[DFT (PBEsol)] Mg₃Nb₂O₈ (space group C2/m), chlorine on the oxygen site (Cl_O) (next to 1 Nb), substitution level 1/16: substitution energy = 3.2 eV
[DFT (PBEsol)] Ir₂S₃ (space group Pbcn), cobalt on the iridium site (Co_Ir), substitution level 1/16: substitution energy = 0.0 eV
[LAK] LiAlSi₂O₆ (space group C222), mercury on the aluminum site (Hg_Al), substitution level 1/4 (remark: doubtful: it includes the strain energy of another functional's geometry): substitution energy = 10.3 eV
[MS1] HfCrSi (space group Pnma), yttrium on the hafnium site (Y_Hf), substitution level 1/8 (remark: doubtful: it includes the strain energy of another functional's geometry): substitution energy = 1.1 eV